Simulation summary

| Compound | Space group | Case | Functional | Result |
|---|---|---|---|---|
| Ni3 Se4 V1 | #215 | chromium-for-nickel substitution, 1 of 12 replaced | DFT-PBEsol | lattice constant a 5.327 Å; mean distance from the doped site to its 4 nearest neighbours 2.336 Å; change in volume per atom 0.015 % |
| Al1 Ca1 Si1 | #109 | germanium-for-silicon substitution, 1 of 10 replaced | DFT-r2SCAN | lattice constant a 4.244 Å; lattice constant c 14.68 Å; mean distance from the doped site to its 3 nearest neighbours 2.471 Å; change in volume per atom 0.232 % |